Simulation summary

[r2SCAN+rVV10] Cs2Cu2ZrS4 [C222]: lattice thermal conductivity along a at 300 K by the Boltzmann equation in r2SCAN = 1.61 W/(m K), lattice thermal conductivity along b at 300 K by the Boltzmann equation in r2SCAN = 1.10 W/(m K), lattice thermal conductivity along c at 300 K by the Boltzmann equation in r2SCAN = 1.58 W/(m K), free path beyond which half of the heat is carried at 300 K by the Boltzmann equation in r2SCAN = 17.2 nm, mean lattice thermal conductivity with one isotope of each element at 300 K by the Boltzmann equation in r2SCAN = 1.44 W/(m K), share of the heat-carrying phonons' scattering that is by four-phonon collisions at 300 K by the Boltzmann equation in r2SCAN = 12.1 %
[r2SCAN+rVV10] BaRhPb [Pnma], (010) surface: work function = 2.9 eV